Calculated properties

When LuOH [F-43m, #216] is calculated with r²SCAN, the hole mass (harmonic mean over directions) is 1.615 m_e, the shear modulus (Hill average) is 79.68 GPa, the Young's modulus (Hill average) is 202.2 GPa, the elastic constant C11 is 278.7 GPa and the elastic constant C12 is 79.62 GPa.